formula & symmetry & case & method & bond length P-C (the shortest at the defect) [Å] \\
\hline
4H-SiC & P63mc & Mg on Si's site next to P on Si's site, 4H polytype, charge 0, C1 symmetry & PBEsol at r2SCAN's lattice & 1.743 \\